Simulation summary

| Crystal | Symmetry | Theory | Bulk modulus B_0 [GPa] |
|---|---|---|---|
| Ti6BP2 | P-62m | DFT-PBEsol | 175 |
| tetragonal NbIr2Ga | I4/mmm | MACE-MPA-0 (machine-learned potential) | 246 |
| monoclinic AlGaSeS | Pm | rVV10 | 33 |
| VMo3N4 | P-6m2 | DFT-PBEsol | 375 |